Calculated properties

Q: What does hybrid DFT (HSE06) give for Ag$_6$Cu$_5$Al (Amm2)?
A: The density of states within about 0.4 eV of the Fermi level is 0.256 states/eV per atom.

Q: What does DFT (PBEsol) give for an atomically thin sheet of NiCuC$_4$N$_4$?
A: The ionization potential is 6.29 eV.

Task: estimate the HISS result for the Mn$_6$Co$_5$Pt(001) surface (Immm) (12.1 Å film) (remark: doubtful: the cells may be in different spin or electronic states, so their differences needn't come from the stated change).
Answer: net magnetic moment 2.69 μB per atom

Task: estimate the hybrid DFT (HSE06) result for the Mg$_2$Cd$_2$HgTe$_5$(100) surface (Imm2) (4.6 Å film).
Answer: surface energy 0.21 J/m²

Q: What does DFT (r2SCAN) give for Al$_2$Ge$_2$O$_7$ (P2$_1$/c)?
A: The formation energy is -2.48 eV per atom.

Q: What does r2SCAN+D3(BJ) give for a neutral Cd vacancy (next to 4 S) in Cd$_5$S$_4$Se (I-4) (30-atom cell, from the pure elements)?
A: The formation energy is 4.61 eV.

Q: What does PET-OMat-S (machine-learned potential) give for FeRhPd (P4/nmm)?
A: The formation energy is -0.05 eV per atom.

Q: What does GAM give for the ScZrSnC(11-20) surface (P6$_3$mc) (8.3 Å film)?
A: The work function is 3.30 eV.

Q: What does DFT (LDA) give for the WAs$_2$(010) surface (C2/m) (8.2 Å film)?
A: The computed band gap is 0.00 eV.

Task: estimate the hybrid DFT (HSE06) result for the HfPd$_5$Cu$_2$(100) surface (I4/mmm) (10.0 Å film).
Answer: density of states within about 0.2 eV of the Fermi level 0.196 states/eV per atom

Q: What does HSEsol give for the VW$_8$(110) surface (I4/mmm) (6.6 Å film) (remark: doubtful: it includes the strain energy of another functional's geometry)?
A: The surface energy is 4.06 J/m².

Task: estimate the SevenNet-l3i5 (machine-learned potential) result for KRhTe$_2$ (R3m).
Answer: shear modulus (Hill average) 15.72 GPa, Young's modulus (Hill average) 41.72 GPa, elastic constant C11 67.53 GPa, elastic constant C12 33.93 GPa, elastic constant C13 26.76 GPa and elastic constant C33 55.00 GPa

Q: What does DFT (PBEsol) give for Pb$_5$STe$_4$ (Immm) (remark: doubtful)?
A: The mean electron effective mass is 0.14 electron masses.

Q: What does hybrid DFT (HSE06) give for a neutral Rh vacancy in YRhBC (P4/nmm) (32-atom cell)?
A: The density of states within about 0.4 eV of the Fermi level is 0.244 states/eV per atom.

Q: What does DFT (r2SCAN) give for Ca$_6$Si$_2$SO (C2/m) (remark: doubtful: the cell and its end members may not have kept one structure)?
A: The energy of mixing from Ca3SiO and Ca3SiS in the Imma structure is 38.18 meV/atom.

Task: estimate the optB88-vdW result for neutral antisite Ge on the Si sublattice (next to 3 C and 1 Ge) in Si$_3$C$_2$Ge (C222) (24-atom cell).
Answer: density of states within about 0.4 eV of the Fermi level 0.106 states/eV per atom

Task: estimate the DFT (r2SCAN) result for Ga$_2$Al$_3$N$_5$ (Imm2) (remark: doubtful).
Answer: hole mass (harmonic mean over directions) 0.878 m_e

Task: estimate the hybrid DFT (HSE06) result for the ZrHgS$_2$(100) surface (C2/c) (6.2 Å film) (remark: doubtful: it includes the strain energy of another functional's geometry).
Answer: surface energy 0.38 J/m²

Task: estimate the HISS result for a neutral Ni vacancy in ScNi2P2 (I4/mmm) (25-atom cell).
Answer: density of states within about 0.4 eV of the Fermi level 0.210 states/eV per atom

Q: What does PET-OMAD-S (machine-learned potential) give for a neutral Se-on-Te antisite (site 2 of 5) in Be2Zn4SeTe5 (Cm) (36-atom cell, from the pure elements)?
A: The formation energy is -0.63 eV.

Q: What does DFT (r2SCAN) give for the RuAgCu$_2$(11-20) surface (P3m1) (8.0 Å film)?
A: The density of states within about 0.2 eV of the Fermi level is 0.580 states/eV per atom and the spin polarisation near the Fermi level is -2.63 %.

Q: What does HSE06+D3(BJ) give for 1T-TiSe2 (P-3m1)?
A: The density of states within about 0.4 eV of the Fermi level is 0.150 states/eV per atom.

Task: estimate the DFT (r2SCAN) result for Ta$_2$Ga (I4/mmm).
Answer: density of states within about 0.4 eV of the Fermi level 0.744 states/eV per atom

Task: estimate the r2SCAN+SOC result for the CaPtGeSi$_2$(100) surface (I4mm) (6.4 Å film) (remark: doubtful).
Answer: density of states within about 0.2 eV of the Fermi level 0.449 states/eV per atom

Q: What does OFR2 give for the Hf$_2$VC$_3$(110) surface (I4/mmm) (9.0 Å film)?
A: The density of states within about 0.2 eV of the Fermi level is 0.298 states/eV per atom.

Q: What does DFT (r2SCAN) give for Ge substituting for N in 3R beta-CuCNS (R3m) (1 in 13)?
A: The lattice constant a is 3.784 Å, the lattice constant c is 16.57 Å, the mean distance from the doped site to its nearest neighbour is 1.708 Å and the change in volume per atom is 0.983 %.

Q: What does BEEF-vdW give for the AcZnAsO(101) surface (P4/nmm) (7.6 Å film) (remark: doubtful: it includes the strain energy of another functional's geometry)?
A: The surface energy is 0.77 J/m².

Q: What does HISS give for the RbScTe$_2$(11-20) surface (R-3m) (4.3 Å film)?
A: The computed band gap is 3.01 eV.

Task: estimate the DFT (r2SCAN) result for a neutral Se vacancy (site 3 of 3) in a sheet of In$_2$Ga$_2$Se$_3$Te (32-atom cell).
Answer: height between the outermost atoms 5.230 Å, mean outward shift of the defect site's first shell of neighbours -0.292 Å and largest shift of a host atom 0.397 Å

Q: What does DFT (PBEsol) give for the Ru$_3$Ir(11-20) surface (P-6m2) (5.4 Å film)?
A: The surface energy is 3.80 J/m².

Q: What does hybrid DFT (HSE06) give for ReWCr$_{10}$ (P-1)?
A: The density of states within about 0.4 eV of the Fermi level is 0.491 states/eV per atom and the energy of mixing from WCr5 and ReCr5 in the C2/m structure is -3.116 meV/atom.

Task: estimate the DFT (LDA) result for Au replacing Nb in fergusonite LaNbO$_4$ (1 in 4) (remark: doubtful: it includes the strain energy of another functional's geometry).
Answer: substitution energy 11.32 eV